Calculated properties

Crystal	Space group	Case	Functional	Energy relative to the unstrained cell [meV/atom]	Mean in-plane stress, positive in tension [GPa]
ZrTiGe2Si2	F222	+1.5% biaxial strain in the (001) plane	PET-OMat-S (machine-learned potential)	5.049	3.209